How well do first-principles methods describe GdCl3·6H2O (P2/c)?

Formation energy. Calculations give -1.407 eV/atom with r²SCAN+rVV10. In the lab it is -2865 kJ/mol for GdCl3(H2O)6, or -1.35 eV/atom (formation enthalpy, 298 K), -684.24 kcal/mol for GdCl3(H2O)6, or -1.3487 eV/atom (formation enthalpy, 298 K) and -2863 kJ/mol for GdCl3(H2O)6, or -1.349 eV/atom (formation enthalpy, monoclinic).

Density. Calculations give 2.58 g/cm³ with r²SCAN+rVV10. Experiment gives 2.424 g/cm³ (273 K).